Calculations on a Zn atom (bonded to 3 O at 1.87 to 1.89 Å) in low-density amorphous structure of InGaZnO$_4$ at 4.75 grams per cubic centimetre (pristine, quenched model 8) with HSE06 on r²SCAN geometries (remark: such values missed their lab check; a learned potential made the glass) yield a ⁶⁷Zn quadrupole coupling constant (C_Q) of 54.7 MHz.